DFT results

At the transition-state theory on HSE06-D3(BJ)//r2SCAN+rVV10 (no better than guessing on published processes) level, the initial uptake of MoCl5 with no inhibitor on OH-terminated Cu2O(100) (5.6 bridging groups per nm², a model for native Cu oxide) relative to OH-terminated amorphous SiO2 (4.1 groups per nm²) (10 Pa precursor partial pressure) (remark: r2SCAN+rVV10 missed its lab check on sticking probabilities; first steps on ideal surfaces, not a film's selectivity; one patch of a glass that a learned potential made; the slab has a lower form; this approach missed its lab check on selectivity; uptake on SiO2 may be too low; uptake on oxidised Cu may be too high) shows a log10 of the uptake rate on oxidised Cu over that on SiO2 (250 °C) of 0.3, a log10 of the uptake rate on oxidised Cu over that on SiO2 (400 °C) of 1.1 and a log10 of the uptake rate on oxidised Cu over that on SiO2 (550 °C) of 1.6.